gas-phase dissociation Nb(NtBu)H2 → NbH2 + NtBu
functional: r2SCAN-D4//ωB97X-D3(BJ)
remark: not checked against measurements
D_0: 5.54 eV

reaction Rh(OAc)₂(g) → Rh(OAc)(g) + OAc(g)
functional: ωB97M-V//ωB97X-D3(BJ)
remark: not checked against measurements
D_0: 4.05 eV